DFT results

[r²SCAN+rVV10] orthorhombic Sr2HfS4 (Pbca, No. 61): ρ_calc = 4.46 g/cm3, formation energy ΔE_cp relative to the most competing phases = 60 meV per atom, cohesion energy = 5.43 eV atom⁻¹
[r²SCAN+rVV10] hexagonal TiAuAl (P6_3/mmc, No. 194): ρ_calc = 9.28 g/cm3, formation energy ΔE_cp relative to the most competing phases = -29 meV per atom, cohesion energy = 4.71 eV atom⁻¹, density of states at the Fermi level = 0.57 per eV per atom
[r²SCAN+U] monoclinic Co2As2O7 (P2_1/c, No. 14): formation energy per atom = -1.42 eV atom⁻¹
[r²SCAN] monoclinic Gd8Nb7VO32 (C2, No. 5): mean atomic volume = 12.7 A^3/atom
[evGW0] cubic HgRh2S4 (Fd-3m, No. 227): calculated E_g = 1.37 eV
[r²SCAN] Ruddlesden-Popper Sr2TiO4 (I4/mmm): magnetic moment = 0.00 μB per atom
[r²SCAN+rVV10] hcp Zn (P63/mmc): ρ_calc = 7.71 g/cm3, cohesion energy = 1.68 eV atom⁻¹, density of states at the Fermi level = 0.177 per eV per atom; vs experiment: density = 7.1 g/cm³ (hexagonal), cohesive energy = 131 kJ/mol (heat of sublimation)
[r²SCAN+rVV10] orthorhombic Li3SbS4 (Pmn2_1, No. 31): magnetic moment = 0.00 μB per atom
[r²SCAN] L21 Co2HfSn: shear modulus = 93 GPa, Young modulus = 236 GPa
[r²SCAN+rVV10] LaPd2Al2 (P4/nmm), (104) surface: E_surf = 1.52 J/m2
[r²SCAN] RuNb7Si8O32 (I-42m): formation energy per atom = -2.70 eV atom⁻¹
[r²SCAN] tetragonal Sr3Nb2O7 (I4/mmm, No. 139): {001} Wulff area fraction = 27.5 %
[HSE] tetragonal MgInGaS4 (I-4, No. 82): calculated smallest direct gap = 3.35 eV
[r²SCAN+rVV10] orthorhombic Sr3Zn4Ge4 (Immm, No. 71), (010) slab: E_surf = 1.09 J/m2
[HSE06, as a correction to r²SCAN+rVV10] tetragonal HgBeS2 (I-42d, No. 122), (110) slab: HSE06 E_vac − E_VBM at the most stable surface = 6.45 eV, HSE06 electron affinity = 3.80 eV
[r²SCAN] Sr3CoSn5 (Cmcm), no spin: mean atomic volume = 29.0 A^3/atom
[r²SCAN+rVV10] Ge3Te2Se (P-3m1): magnetic moment = 0.00 μB per atom
[HSE] orthorhombic InI (Cmcm, No. 63): calculated smallest direct gap = 1.64 eV, calculated E_g (with SOC) = 1.56 eV
[the study of a defect (r²SCAN, along one configuration coordinate)] tetragonal LaVO4, Si_V defect: Huang–Rhys parameter S of the defect center = 20.7, width of the acceptor-related luminescence band at room temperature = 0.694 eV
[the study of adsorption in HSE06 (starting from r²SCAN+rVV10's structures)] fluorite-type UN2, (111) slab: DFT-HSE06 adsorption energy of atomic hydrogen = -1.41 eV
[r²SCAN] Rb2AgAsS4 (P-1): ρ_calc = 3.50 g/cm3, formation energy ΔE_cp relative to the most competing phases = -3 meV per atom, cohesion energy = 3.15 eV atom⁻¹
[r²SCAN+rVV10] hexagonal TiBe2 (P6/mmm, No. 191), (10-11) slab: E_surf = 2.36 J/m2
[HSE] Pt7Sn8RuS8 (P1): calculated E_g = 0.52 eV
[r²SCAN] orthorhombic Nd3Cu4Ge4 (Immm, No. 71), (114) slab: E_surf = 1.22 J/m2